First-principles data

| Crystal | Space group | Case | Theory | Result |
|---|---|---|---|---|
| BaCo2Si2 | I4/mmm | - | DFT-LDA | DOS near E_F (about ±0.2 eV) 0.418 states/eV per atom |
| Mg4Sc4ZnAg | Cmmm | - | r2SCAN meta-GGA | DOS near E_F (about ±0.2 eV) 0.896 states/eV per atom |
| tetragonal MgZrZn | No. 129 | - | r2SCAN+SOC | DOS near E_F (about ±0.2 eV) 0.522 states/eV per atom |
| InGa4P4Sb | R3m | on the lattice of InGa4As4Sb | vdW-DF3-opt2 | DOS near E_F (about ±0.2 eV) 0.109 states/eV per atom |
| tetragonal SrNi₂Si₂N | No. 139 | +3% uniaxial strain along [100], other dimensions held | DFT-LDA | DOS near E_F (about ±0.2 eV) 0.342 states/eV per atom; E_strain 7.210 meV atom⁻¹; σ (uniaxial, tension positive) 5.386 GPa |
| rhombohedral TiMoC₂ | No. 160 | - | r2SCAN+rVV10 | DOS near E_F (about ±0.2 eV) 0.048 states/eV per atom |
| tetragonal RbIn₄ | No. 139 | - | r2SCAN meta-GGA | DOS near E_F (about ±0.2 eV) 0.309 states/eV per atom; Drude plasma energy ħω_p averaged over directions 4.543 eV; in-plane Drude plasma frequency 5.234 eV; c-axis Drude plasma frequency 2.670 eV; ρ × λ (directional average) 23.45 10⁻¹⁶ Ω m²; basal-plane ρλ 17.94 10⁻¹⁶ Ω m² |
| tetragonal Ti₂VBi | No. 123 | - | HSE12s | DOS near E_F (about ±0.2 eV) 0.768 states/eV per atom; Fermi-surface average of v_F 3.459 10⁵ m/s |